DFT results

crystal  space group  system  theory  remark  result
gaseous TiH2F2⁺  -  doublet, rearranged, cation of: difluorodihydridotitanium  ωB97X-D3(BJ)  -  Hirshfeld charge on the Ti atom 1.11 e; Hirshfeld charge on each H atom 0.11 e; Hirshfeld charge on each F atom -0.17 e; Hirshfeld spin population on the Ti atom 0.97; Hirshfeld spin population on each H atom 0.02; Hirshfeld spin population on each F atom 0.00
gas-phase ion-pair formation e⁻ + Ti(NHMe)(OMe)3 → Ti(OMe)3⁻ + NHMe⁺ (rearranged) + e⁻  -  -  ωB97M-V//ωB97X-D3(BJ)  not checked against measurements; far from the other functionals  thermochemical threshold energy at 0 K 8.91 eV
atomic C adsorbed on Cu(111)  -  -  rev-vdW-DF2  -  net Bader charge on the adsorbate -0.61 e; work function change on adsorption (one adsorbate per 0.9 nm²) 0.19 eV; highest harmonic wavenumber of the adsorbate 521 cm-1
bare Mo(110) versus amorphous Al2O3 with 7.2 F per nm²  -  initial uptake of MoF6 with no inhibitor, p_precursor = 10 Pa  transition-state theory on r2SCAN+rVV10 (no better than guessing on published processes)  this method missed its lab check on sticking probabilities; first steps on ideal surfaces, not a film's selectivity; one patch of a glass that a learned potential made; the limits are for a further step that takes 1 s or no time; the slab has a lower form; this approach missed its lab check on selectivity; uptake on Mo(110) may be too high; uptake on fluorinated Al2O3 is rough  lower limit of log10 of the uptake rate on Mo(110) over that on fluorinated Al2O3 (400 °C) 0.0; lower limit of log10 of the uptake rate on Mo(110) over that on fluorinated Al2O3 (550 °C) 0.0; upper limit of log10 of the uptake rate on Mo(110) over that on fluorinated Al2O3 (400 °C) 1.7; upper limit of log10 of the uptake rate on Mo(110) over that on fluorinated Al2O3 (550 °C) 4.3
the product complex of the gas-phase abstraction TiCl4 + CH3 → TiCl3 + CH3Cl  -  doublet  r2SCAN-D4//ωB97X-D3(BJ)  not checked against measurements  enthalpy at 298 K relative to the separated reactants 17.5 kJ/mol
cubic CoSi2  Fm-3m  fluorite lattice, stretched by the same strain in all directions in the (110) plane, thickness free to change  r2SCAN  past the first instability in r2SCAN  strain normal to the plane (at 6% biaxial strain) -6.8 %; strain normal to the plane (at 8% biaxial strain) -9.6 %; strain normal to the plane (at 10% biaxial strain) -11.6 %; strain normal to the plane (at 12% biaxial strain) -13.6 %; strain normal to the plane (at 13.5% biaxial strain) -15.1 %; strain normal to the plane (at 13.8% biaxial strain) -15.5 %
gas-phase reaction SiF3(acac) → SiF3 + acac  -  acac: acetylacetonato  a collision-limit estimate on CCSD(T)//PBE0-D3(BJ)  not checked against measurements  log10 of an upper bound on the high-pressure rate constant in s⁻¹ (200 °C) -30.0; log10 of an upper bound on the high-pressure rate constant in s⁻¹ (300 °C) -21.1; log10 of an upper bound on the high-pressure rate constant in s⁻¹ (400 °C) -14.9
Si nitride Si-N bond cleavage by OH⁻ (Si(OH)3-NH2 cluster, aqueous phase)  -  with 4 extra explicit water molecules and 1 M etchant, via an associative route other than the lowest route identified  ωB97M-V/SMD//B3LYP-D4  this method missed its lab check; ωB97M-V's Si-N barriers are far below those from measured etch rates  Gibbs energy barrier at 25 °C (largest rise from the reactants or any minimum reached first) 56.2 kJ/mol
orthorhombic HfO2  Pca21  Cd_Hf defect, under the most favourable growth conditions for the dopant, Δμ_Cd = -1.42 eV and Δμ_Hf = -9.15 eV relative to the elemental phases  r2SCAN with HSE06 band edges + a polaron self-interaction correction  not checked against measurements  formation energy with Fermi level at valence band top (charge -1) 4.57 eV
CH3CH2CHCH2* → CH3CHCHCH2* + H* on Ru(10-15)  -  -  optB88-vdW//rev-vdW-DF2  not checked against measurements  reaction energy (each species adsorbed separately) -0.57 eV
the gas-phase oxidative addition PtCl2(CO) + CH4 → PtH(CH3)Cl2(CO)  -  -  r2SCAN-D4//ωB97X-D3(BJ)  the same calculation in ωB97M-V missed its lab check on transition metals' reaction enthalpies; a species has a lower, rearranged form  reaction enthalpy at 298 K 37.5 kJ/mol
clean (110) facet of Mo  -  trimethylindium adsorbed on a full inhibitor layer of butanethiol (bound by BuSH → C4H9S* + ½ H2; 5.9 per nm²), less one molecule per cell,, surface cell area 1.54 nm²  r2SCAN+rVV10  -  shortest distance from the molecule's In to an inhibitor's H 3.09 Å; height of the precursor's In above the undisturbed layer's top heavy atom 2.3 Å; net Bader charge of the adsorbed molecule 0.01 e
alpha-cristobalite SiO2 (101) surface carrying 4.9 × 10¹⁴ single silanols/cm²  -  gain peak (mostly the antisymmetric C-H stretch of CH3 bonded to Si) in the infrared difference spectrum (after less before, reacting groups only, field normal to the surface, 20 cm-1 line width) of the step O-H* + SiMe2(NMe2)2 → O-SiMe2(NMe2)* + HNMe2, 1.6 nm² surface cell  r2SCAN+rVV10  such values missed their lab check in r2SCAN+rVV10; the product may have lower forms  harmonic wavenumber 3101 cm-1
elementary step *CH3O → *HCHO + *H on the Si/Ti-terminated (131) facet of TiSi2 (C54 structure, a < b < c)  -  -  optB88-vdW//rev-vdW-DF2  the same calculation in rev-vdW-DF2 missed its lab check; the surface itself rearranges; the barrier may be too low, as DFT didn't follow the whole path  activation barrier from the adsorbed reactant 1.38 eV
aqueous cleavage of the Si-O bond of Si(OH)3-OAl(OH)3⁻ (a cluster model of a silicate of Al) by HF2⁻  -  1 M etchant, 3 more waters treated explicitly, associative channel  ωB97M-V/SMD//B3LYP-D4  this method missed its lab check; continuum solvation is poor at so high a charge; includes the metal's uptake of water; the metal may hold too few waters; forms with a further bridge, which can be much lower, were left out  electronic energy of the product complex relative to the separated reactants -62.7 kJ/mol
ytterbium-doped wurtzite AlN (4.17% of cation sites)  -  zero external stress, random alloy modelled by one Al46Yb2N48 SQS, no domain walls  PBEsol  not checked against measurements  piezoelectric constant e33 1.66 C/m²; piezoelectric constant e31 -0.65 C/m²; piezoelectric constant e15 -0.35 C/m²; piezoelectric constant e31,f of a clamped film -1.22 C/m²
Al-terminated θ-CuAl2(110) under a thin melt-quenched Si3N4 layer  -  layer of 47 atoms per nm², mean of 2 samples, cut with its top layer 1.35 Å above the next (Al) layer, termination variant 1, 163 Å² surface cell  r2SCAN + Boltzmann transport  this method missed its lab check on pure metals; a learned potential made the layer  diffuseness 1 - p of electron scattering (share of drift momentum lost, 0 if specular) 0.754; added resistivity times thickness per surface of a thick film (averaged over current directions) 9.87 μΩ cm nm; added resistivity times thickness per surface of a thick film (current along [001]) 9.21 μΩ cm nm; added resistivity times thickness per surface of a thick film (current along [1-10]) 10.54 μΩ cm nm
reaction SiHFI2⁺(g) → SiFI2(g) + H⁺(g)  -  -  ωB97M-V//ωB97X-D3(BJ)  not checked against measurements  dissociation energy at 0 K 7.66 eV
cubic Al3Sc  Pm-3m  Cr replacing Sc at an intrinsic superlattice stacking fault with (111) fault plane, fault vector 1/3[-1-12]  PBEsol on r2SCAN geometries  not checked against measurements; the reference site may not be converged  segregation energy (on the site nearest the fault plane, negative if bound) -0.173 eV
RhH(CO)4 + Si2H6 → Rh(SiH3)(CO)4 + SiH4 (silylation, gas phase)  -  -  transition-state theory with Eckart tunneling on ωB97M-V//ωB97X-D3(BJ)  not checked against measurements  log10 of the rate constant in cm³ molecule⁻¹ s⁻¹ (100 °C, high-pressure limit) -45.0; log10 of the rate constant in cm³ molecule⁻¹ s⁻¹ (200 °C, high-pressure limit) -38.5; log10 of the rate constant in cm³ molecule⁻¹ s⁻¹ (300 °C, high-pressure limit) -34.3; log10 of the rate constant in cm³ molecule⁻¹ s⁻¹ (400 °C, high-pressure limit) -31.3
reaction [Ni(H2O)6]²⁺ + C2H4N4 ⇌ [Ni(C2H4N4)(H2O)5]²⁺ + H2O in aqueous solution  -  ligand, in any protonation state: 3-amino-1,2,4-triazole  LC-ωPBE-D3(BJ)/SMD//B3LYP-D4 with no outer waters  the same calculation in ωB97M-V/SMD missed its lab check; the method's mean absolute error on like measurements is 8.8 log units  log10 of the binding constant at 25 °C 5.0
isolated neutral He–Ag atom pair  -  most stable electronic state found, E = 0 for the dissociated atoms  scalar-relativistic PBE0  not checked against measurements  interaction energy (1.3 Å apart) 4.786 eV; interaction energy (1.4 Å apart) 3.211 eV; interaction energy (1.5 Å apart) 2.209 eV; interaction energy (1.6 Å apart) 1.562 eV; interaction energy (1.8 Å apart) 0.838 eV; interaction energy (2 Å apart) 0.482 eV
surface reaction CHCHCCHCHC_ads → CHCCHCHC_ads + CH_ads over Co(0001)  -  -  harmonic transition-state theory on r2SCAN+rVV10//rev-vdW-DF2  the same calculation in rev-vdW-DF2 missed its lab check on barriers; its magnetic state may differ from rev-vdW-DF2's  log10 of the forward rate constant in s⁻¹ (200 °C) 2.1; log10 of the forward rate constant in s⁻¹ (300 °C) 4.0; log10 of the forward rate constant in s⁻¹ (400 °C) 5.4; log10 of the backward rate constant in s⁻¹ (300 °C, per site at unit coverages) 3.6
clean (110) facet of W  -  reaction [C2H3O2]* + Ta(NMe2)5 → NMe2* + [C2H3O2]Ta(NMe2)4* (Ta(NMe2)5 = pentakis(dimethylamido)tantalum) at a full inhibitor layer of acetic acid (bound by AcOH → C2H3O2* + ½ H2; 7.4 per nm²), 1.48 nm² slab cell, gas phase at 10 Pa  transition-state theory on optB88-vdW//r2SCAN+rVV10  not checked against measurements; a surface atom is drawn up, over an unknown barrier; from a constrained structure, not a true saddle; with estimated vibrations  log10 of the rate constant of the reaction from the adsorbed state in s⁻¹ (250 °C) -64.5
BaF2  Fm-3m  cleavage on the (211) plane, fluorite-type structure, cut between atomic planes 1.26 Å apart, with Ba and F outermost on both sides  r2SCAN  on a k-mesh that may miss the band edges  calculated band gap (at a rigid opening of 0.15 Å) 7.32 eV; calculated band gap (at a rigid opening of 0.3 Å) 7.17 eV; calculated band gap (at a rigid opening of 0.45 Å) 7.00 eV; calculated band gap (at a rigid opening of 0.6 Å) 6.79 eV; calculated band gap (at a rigid opening of 0.67 Å) 6.70 eV; calculated band gap (at a rigid opening of 0.8 Å) 6.51 eV
regular Si-O bond near the interface of HfO2/SiO2 on Si0.75Ge0.25(001) strained to Si  -  0.5 Å into the amorphous SiO2 from interface 1, the upper (001) face of Si0.75Ge0.25 against SiO2, total charge 0, reaction: Si-O + H2 → Si-H + H-O  r2SCAN+rVV10  one path at one site in one model; may include a change elsewhere in the stack; the reactants have a lower arrangement; not checked against measurements  energy of the initial state relative to the neutral site alone and H2 in the gas 0.00 eV
unsupported w-ZnO(0001) film (P6_3mc, 3 cation layers)  -  2 by 2 cell, the positive face taking up 2 F⁻ and the negative face the same number of H⁺ for every 36 Å²  r2SCAN+rVV10  the same calculation in HSE06 missed its lab check; sensitive to the arrangement of H; the k-mesh can miss a band edge  ionisation energy (from the bulk band edge, polarization's positive face) 6.76 eV; ionisation energy (from the bulk band edge, polarization's negative face) 4.99 eV
free-standing (101) slab of polar orthorhombic (Pca21) ZrO2 with 8 cation layers  -  polar axis ∥ c, biaxial strain ε = -1.5%, uncapped, P+ and P− faces as in the as-cut film  r2SCAN+rVV10  not checked against measurements; the film left that phase as it relaxed, and what it became depends on the search  excess stress per face along the cell's 4.99 Å edge (positive if tensile) -3.13 N/m; excess stress per face perpendicular to the cell's 4.99 Å edge (positive if tensile) 9.07 N/m; magnitude of the shear excess stress per face along the cell's 4.99 Å edge 0.04 N/m
glassy InGaZnO4  -  O atom (bonded to 1 In, 1 Ga and 2 Zn; 3.23 Å from the defect) at interstitial H (charge +1; as a hydroxyl; nearest metals Ga at 2.4 Å, Zn at 2.5 Å, Zn at 2.7 Å, Zn at 2.8 Å and Ga at 2.9 Å)  r2SCAN  not checked against measurements; a learned potential made the glass; includes a lasting rearrangement of the glass; without the cell's charged background, about 0.2 eV higher per unit of positive charge; with the core hole its sign may differ  initial-state O 1s binding-energy shift (relative to its element's mean in the defect-free film) 0.26 eV; initial-state O 1s binding-energy shift (relative to the same atom without the defect) 0.10 eV
gas-phase reaction Al(CH3CH(CH3)O)(CH3)2 + cyclo[OSiH2OSiH2OSiH2] → Al(OSiH2OSiH2OSiH2CH3)(CH3CH(CH3)O)(CH3)  -  second reactant: a molecular model of a siloxane ring of three Si; surface modeled: silica  ωB97X-D3(BJ)  the new group bends back onto the metal, which a surface may not allow  Al-C distance (broken bond, in the product) 3.97 Å; Al-C Mayer bond order (broken bond, in the product) 0.00; Al-O distance (new bond in the product) 1.73 Å; Al-O Mayer bond order (new bond in the product) 1.00; Si-C distance (new bond in the product) 1.85 Å; Si-C Mayer bond order (new bond in the product) 1.17
centrosymmetric orthorhombic (Pbcn) HfO2 with Si dopants on 6.25% of the metal sites  -  coherent with the (111) plane of the polar phase at +1% biaxial strain, in its own most stable orientation, one SQS supercell (Hf30Si2O64)  r2SCAN  not checked against measurements  energy relative to the polar Pca21 film -0.1 meV per formula unit
the gas-phase dissociative electron attachment e⁻ + Zr(OEt)4 → Zr(OEt)3⁻ + OEt  -  -  PBE0-D3(BJ)//ωB97X-D3(BJ)  not checked against measurements; a structure keeps a stray imaginary mode  thermochemical threshold energy at 0 K 4.43 eV